Compound	Space group	System	Theory	Result
cubic LaO	I-43m, No. 217	(1 1 0)-oriented surface, 10.5-Å-thick slab	HSE06	work function 2.33 eV
monoclinic SrTi2O5	C2, No. 5	neutral point defect Va_Ti (site 3 of 3), 48-atom supercell, referenced to the pure elements	GGA-PBEsol	formation energy 14.03 eV
monoclinic Sc4GeCBi	P2_1/m, No. 11	-	GGA-PBEsol	density of states within about 0.4 eV of the Fermi level 0.600 states/eV per atom
cubic Sr2RuH6	Fm-3m, No. 225	(1 1 0)-oriented surface, 8.0-Å-thick slab	LDA	surface energy 0.93 J/m2
Pt3TaTeSe7	-	neutral point defect Te_Pt (next to 4 Se and 2 Te) in a sheet, 36-atom host supercell	r²SCAN	height between the outermost atoms 3.616 Å; mean outward shift of the defect site's first shell of neighbours 0.250 Å; largest shift of a host atom 0.387 Å
tetragonal Ti3CuZn2	P4/mmm, No. 123	(1 1 0)-oriented surface, 5.9-Å-thick slab	r²SCAN	work function 3.88 eV
trigonal NbCoTe2	P3m1, No. 156	neutral point defect Va_Nb, 36-atom supercell, referenced to the pure elements	r²SCAN+rVV10	formation energy 2.67 eV
tetragonal Cs3MnH5	I4/mcm, No. 140	point defect K_Cs (8-fold site), 1 in every 12 substituted	LDA	theoretical widest gap near the Fermi level 1.262 eV; theoretical gap between filled and empty levels 1.262 eV
Ca2CdSb2	Pnma	(001) surface, 8.7 Å film	HSE03	ionization energy 3.39 eV
Co2Pt5Ni3	C2/m	(100) surface, 16.3 Å film	GGA-PBEsol	theoretical band gap 0.00 eV
tetragonal ThZrN2I2	P4mm, No. 99	-	SevenNet-l3i5+D3(BJ) (machine-learned potential)	volume 24.0 Å³/atom
trigonal Sr3SSe2	P-3m1, No. 164	(11-20)-oriented surface, 6.5-Å-thick slab	HSE06	ionization energy 4.26 eV